{"compound": "tetragonal AlRbSiO₄", "space_group": "I4̄", "method": "revTPSS", "cell volume per atom [Å³ per atom]": 17}